PET-OMat-S (machine-learned potential) gives Co5PtAl8 [P2/m, #10] (remark: doubtful) an energy of mixing from Pt3Al4 and Co3Al4 in the R-3m structure of 15.28 meV/atom.